First-principles data

[r²SCAN+rVV10] KHTe2O6F2 (P-1): crystal density = 3.91 g cm⁻³, E_compound − E_competing phases = 32 meV/atom, cohesive energy = 3.73 eV/atom
[r²SCAN+rVV10] Cu₄MgBeSi₂Te₈ (No. 81): crystal density = 5.43 g cm⁻³, E_compound − E_competing phases = 30 meV/atom, cohesive energy = 3.48 eV/atom
[r²SCAN+rVV10] Cs₂Cu₂TiGeO₆ (No. 11): crystal density = 4.30 g cm⁻³, E_compound − E_competing phases = 56 meV/atom, cohesive energy = 4.92 eV/atom
[r²SCAN+rVV10] NaLiV₂Mo₂O₁₂ (No. 12): crystal density = 3.90 g cm⁻³, E_compound − E_competing phases = 79 meV/atom, cohesive energy = 5.54 eV/atom, density of states at the Fermi level = 0.25 per eV per atom
[r²SCAN] KRh₅P₃ (No. 63): crystal density = 7.38 g cm⁻³, cohesive energy = 4.87 eV/atom, density of states at the Fermi level = 0.552 per eV per atom
[HSEsol] Ba12Mn23BeP24 (I222): crystal density = 4.80 g cm⁻³, E_compound − E_competing phases = 8 meV/atom
[r²SCAN+U+rVV10] NiMo₂O₇ (No. 147): crystal density = 4.83 g cm⁻³, E_compound − E_competing phases = 74 meV/atom
[r²SCAN] gasparite-(La) (LaAsO₄): crystal density = 5.53 g cm⁻³, E_compound − E_competing phases = -186 meV/atom, cohesive energy = 5.64 eV/atom
[r²SCAN+rVV10] PdTe₁₅S₇O₅₂(SO₄) (No. 1): crystal density = 4.66 g cm⁻³, E_compound − E_competing phases = 15 meV/atom, cohesive energy = 4.03 eV/atom
[r²SCAN] Zr₄CN (No. 109): crystal density = 6.49 g cm⁻³, E_compound − E_competing phases = 32 meV/atom, cohesive energy = 6.89 eV/atom, density of states at the Fermi level = 0.62 per eV per atom
[r²SCAN+rVV10] Be₃SiPS₂Cl₃ (No. 33): crystal density = 2.33 g cm⁻³, cohesive energy = 4.20 eV/atom
[r²SCAN+rVV10] WMo2Te6 (P21/m): crystal density = 8.04 g cm⁻³, E_compound − E_competing phases = 9 meV/atom, cohesive energy = 4.17 eV/atom, density of states at the Fermi level = 0.17 per eV per atom
[r²SCAN] Mg₆Zr₂₁C₂₆ (No. 225): crystal density = 5.61 g cm⁻³, E_compound − E_competing phases = 225 meV/atom, cohesive energy = 6.75 eV/atom, density of states at the Fermi level = 0.44 per eV per atom
[r²SCAN+rVV10] AgS (No. 194): crystal density = 5.36 g cm⁻³, E_compound − E_competing phases = 61 meV/atom, cohesive energy = 3.16 eV/atom, density of states at the Fermi level = 0.29 per eV per atom
[r²SCAN+rVV10] Mg2TeSe (I-42d): crystal density = 3.59 g cm⁻³, E_compound − E_competing phases = 22 meV/atom, cohesive energy = 3.44 eV/atom
[r²SCAN+rVV10] InBF₄ (No. 62): crystal density = 3.78 g cm⁻³, E_compound − E_competing phases = -93 meV/atom, cohesive energy = 4.78 eV/atom
[r²SCAN] Fe₄Pt₅ (No. 139): crystal density = 15.57 g cm⁻³, E_compound − E_competing phases = 83 meV/atom, cohesive energy = 5.48 eV/atom, density of states at the Fermi level = 0.77 per eV per atom
[r²SCAN] KPrPd₆O₈ (No. 200): crystal density = 7.87 g cm⁻³, E_compound − E_competing phases = -28 meV/atom
[r²SCAN+rVV10] Ba₃GaN₃ (No. 176): crystal density = 5.54 g cm⁻³, E_compound − E_competing phases = -11 meV/atom, cohesive energy = 4.20 eV/atom
[r²SCAN] NaBiS₂ (No. 141): crystal density = 5.26 g cm⁻³, E_compound − E_competing phases = 24 meV/atom, cohesive energy = 3.17 eV/atom
[r²SCAN] Ca4Sb6O19 (I23): crystal density = 5.02 g cm⁻³, E_compound − E_competing phases = 73 meV/atom, cohesive energy = 4.78 eV/atom
[r²SCAN+rVV10] As₂TeSe₂ (No. 12): crystal density = 5.55 g cm⁻³, E_compound − E_competing phases = 2 meV/atom, cohesive energy = 2.90 eV/atom
[r²SCAN] Zn8Co15ScS32 (R-3m): crystal density = 4.59 g cm⁻³, cohesive energy = 3.94 eV/atom
[r²SCAN] NiHf₃S₆ (No. 146): crystal density = 6.54 g cm⁻³, E_compound − E_competing phases = 3 meV/atom, cohesive energy = 5.77 eV/atom